- N dangling bond (back-bonded to two Si atoms) with added H near the Si3N4/Si(001) interface, 3.1 Å into the amorphous Si3N4 from interface 1: r²SCAN (remark: one site in one model; this method missed its lab check) relaxed N-H bond length, charge 0 1.019 angstrom, harmonic N-H stretching-mode wavenumber (q = 0) 3442 cm^-1, anharmonic ν(N-H), q = 0 3284 cm^-1, harmonic ν̃(N–D) for defect charge 0 2515 cm^-1, anharmonic N-deuterium stretching vibrational frequency in the 0 charge state 2430 cm^-1
- an O vacancy with added H and NH2 near the interface of SiO2 on Si(001) (model 2), 0.8 Å into the Si from interface 1: r²SCAN (remark: one site in one model; this method missed its lab check) relaxed N-H bond length, charge 0 1.014 angstrom, harmonic N-H stretching-mode wavenumber (q = 0) 3523 cm^-1, anharmonic ν(N-H), q = 0 3376 cm^-1, harmonic ν̃(N–D) for defect charge 0 2574 cm^-1, anharmonic N-deuterium stretching vibrational frequency in the 0 charge state 2495 cm^-1
- C on Ga's site with added H near the interface of Al2O3 on GaN(0001), 3.3 Å into the GaN from interface 1, the Ga face, (0001), of GaN against Al2O3: r²SCAN (remark: one site in one model; the passivant doesn't stay bonded at the defect; this method missed its lab check) relaxed N-H bond length, charge +2 1.009 angstrom, harmonic N-H stretching-mode wavenumber (q = +2) 3567 cm^-1, anharmonic ν(N-H), q = +2 3408 cm^-1, harmonic ν̃(N–D) for defect charge +2 2606 cm^-1, anharmonic N-deuterium stretching vibrational frequency in the +2 charge state 2521 cm^-1
- Mg on Ga's site with added H near the interface of Al2O3 on Al0.25Ga0.75N(0001), 3.5 Å into the Al0.25Ga0.75N from interface 1, the Ga face, (0001), of Al0.25Ga0.75N against Al2O3: r²SCAN (remark: one site in one model; its depth differs with its charge; this method missed its lab check) relaxed N-H bond length, charge 0 1.034 angstrom, harmonic N-H stretching-mode wavenumber (q = 0) 3139 cm^-1, anharmonic ν(N-H), q = 0 2914 cm^-1, harmonic ν̃(N–D) for defect charge 0 2294 cm^-1, anharmonic N-deuterium stretching vibrational frequency in the 0 charge state 2174 cm^-1